According to PBEsol, Ti2MnFePt4 [Cmmm] has an E$_{mix}$ (ref. TiFePt$_2$ and TiMnPt$_2$, both I4/mmm) of 0.786 meV/atom, a Poisson's ratio (Voigt–Reuss–Hill average) of 0.285, a longitudinal sound velocity v$_l$ (polycrystalline) of 5.060 km s⁻¹, an isotropic aggregate V$_S$ of 2.775 km s⁻¹ and a Debye temperature derived from elastic moduli of 380.6 K.